DFT results

According to r²SCAN+U, FeSO3 (space group Pnma) has a m*_DOS (electrons) of 5.4 mₑ, an electron effective density of states (Nc) at 300 K of 3.1e+20 cm^-3, an energy separation to the next conduction band of the same spin of 0.03 eV, a hole eff. mass of 5.4 mₑ, a mdh* of 6.3 mₑ and an effective density of states in the valence band at 300 K of 4e+20 cm^-3.
At the r²SCAN+rVV10 level, YbAtF (space group P4/nmm) shows a m*_DOS (electrons) of 0.21 mₑ, an electron effective density of states (Nc) at 300 K of 2.5e+18 cm^-3, an energy separation between the two lowest conduction bands of 0.50 eV and a ΔE(VB1–VB2) of 0.00 eV.
According to r²SCAN+U, Ba2UO4 (space group Pbam) has a m*_DOS (electrons) of 0.74 mₑ, an electron effective density of states (Nc) at 300 K of 1.6e+19 cm^-3, an energy separation to the next conduction band of the same spin of 0.26 eV, a hole eff. mass of 8.9 mₑ, a mdh* of 9.4 mₑ and an effective density of states in the valence band at 300 K of 7.2e+20 cm^-3.
According to r²SCAN, AgPb(CO3)2 (space group C2/c) has a m*_DOS (electrons) of 6.1 mₑ, an electron effective density of states (Nc) at 300 K of 3.8e+20 cm^-3, an energy separation to the next conduction band of the same spin of 0.00 eV, a hole eff. mass of 2.1 mₑ, a mdh* of 7.1 mₑ and an effective density of states in the valence band at 300 K of 4.8e+20 cm^-3.